DFT results

Compound	Case	Theory	Remark	EB(Mo 3d5/2) (EF = 0, calibrated to one experimental line) [eV]	Mo 3d5/2 binding energy shift relative to the substrate peak [eV]
bare Mo(110)	surface Mo atom (bonded to 10 Mo, and to 2 C of the adsorbate; 0.1 Å above the adsorbate-free surface's top heavy atom; one of 3 alike) beside the adsorbed product of the step CoCp2 → Co(C5H5)* + C5H5*, coverage 0.89 per nm²	PBEsol ΔSCF on r2SCAN+rVV10 geometries	its lab check passed, but had no case like this; the product may have lower forms	227.81	-0.08